DFT results

With GLLB-SC, we obtain for SnHfF6 (Fm-3m) an average electron effective mass of 0.98 m_0.
With r²SCAN+rVV10, we obtain for the rubidium gold sulfide RbAuS$_{2}$ (P4/mbm, no. 127) an average electron effective mass of 0.65 m_0.
With mBEEF, we obtain for As$_{2}$S$_{2}$Se (Pnnm, no. 58) an average electron effective mass of 0.07 m_0.
With LAK, we obtain for PbCd3S4 (I-42m) an average electron effective mass of 0.61 m_0.
Calculations on CuAg2Al3O6 (C2/m) with DFT-LDA yield an average electron effective mass of 0.61 m_0.
Calculations on KTlZn2F6 (Fm-3m) with GGA-PBEsol yield an average electron effective mass of 0.70 m_0.
With DFT-LDA, we obtain for Ca$_{3}$Se$_{2}$Te (P$\bar{3}$m1, no. 164) an average electron effective mass of 0.35 m_0.
With LAK, we obtain for GaPbO3 (P-31m) (remark: doubtful: the gap is so narrow that the bands may be inverted) an average electron effective mass of 0.10 m_0.
With optB88-vdW, we obtain for HgHCl (P1) an average electron effective mass of 0.66 m_0.
With r²SCAN, we obtain for K$_{2}$SeS (P6$_{3}$mc, no. 186) an average electron effective mass of 0.57 m_0.
Calculations on the scandium gallium aluminum nitride Sc$_{2}$GaAl$_{3}$N$_{6}$ (P3m1, no. 156) with r²SCAN yield an average electron effective mass of 0.53 m_0.
Calculations on MgLu$_{2}$SiO$_{6}$ (R$\bar{3}$, no. 148) with r²SCAN+D3(BJ) yield an average electron effective mass of 0.44 m_0.
Calculations on the scandium gallium oxide ScGaO$_{3}$ (C2/m, no. 12) with GGA-PBEsol yield an average electron effective mass of 0.40 m_0.
Calculations on Na$_{2}$Be$_{2}$PAs (P$\bar{6}$m2, no. 187) with GGA-PBEsol yield an average electron effective mass of 0.52 m_0.
With r²SCAN, we obtain for the magnesium beryllium selenide MgBeSe$_{2}$ (Cm, no. 8) (remark: doubtful) an average electron effective mass of 0.43 m_0.
Calculations on the lead mercury zinc sulfide PbHg$_{2}$ZnS$_{4}$ (Pmm2, no. 25) with optB88-vdW yield an average electron effective mass of 0.24 m_0.
Calculations on SbScSe$_{2}$Te (Cm, no. 8) with rVV10 yield an average electron effective mass of 0.57 m_0.
With r²SCAN, we obtain for the scandium indium aluminum nitride ScIn$_{2}$AlN$_{4}$ (R$\bar{3}$m, no. 166) an average electron effective mass of 0.56 m_0.
Calculations on IrSF (P3m1) with DFT-LDA yield an average electron effective mass of 1.43 m_0.
With r²SCAN+D3(BJ), we obtain for ZrSn$_{2}$S$_{3}$Se$_{3}$ (P3m1, no. 156) an average electron effective mass of 0.48 m_0.
Calculations on Cs2NaRhI4Br2 (C2/m) with GGA-PBEsol (remark: doubtful) yield an average electron effective mass of 0.91 m_0.
Calculations on Sn$_{3}$Ge$_{3}$Se$_{4}$Te$_{2}$ (Cm, no. 8) with r²SCAN (remark: doubtful) yield an average electron effective mass of 0.17 m_0.
Calculations on the copper cadmium gallium telluride CuCd$_{2}$GaTe$_{4}$ (I$\bar{4}$, no. 82) with DFT-LDA yield an average electron effective mass of 0.04 m_0.
With HISS, we obtain for Hg$_{4}$SSe$_{3}$ (Pm, no. 6) an average electron effective mass of 0.03 m_0.
Calculations on Ga$_{4}$PAs$_{2}$Sb (P$\bar{4}$m2, no. 115) with MS1 yield an average electron effective mass of 0.04 m_0.
Calculations on Al4Te4BrClI2 (P1) with r²SCAN+D3(BJ) yield an average electron effective mass of 0.37 m_0.
With r²SCAN, we obtain for the yttrium chromium fluoride YCrF$_{6}$ (R$\bar{3}$, no. 148) (remark: doubtful) an average electron effective mass of 1.53 m_0.
With GGA-PBEsol, we obtain for MgCd$_{3}$Se$_{2}$Te$_{2}$ (Amm2, no. 38) an average electron effective mass of 0.08 m_0.
With r²SCAN+D3(BJ), we obtain for AlAsSiSe (P3m1, no. 156) an average electron effective mass of 0.47 m_0.
With GGA-PBEsol, we obtain for GeHfO$_{3}$ (R3m, no. 160) an average electron effective mass of 0.62 m_0.
With GGA-PBEsol, we obtain for Cu$_{3}$VS$_{3}$Se (R3m, no. 160) an average electron effective mass of 1.60 m_0.
Calculations on LaYLuAlO6 (R3) with r²SCAN (remark: doubtful: two programs disagree under PBEsol) yield an average electron effective mass of 1.41 m_0.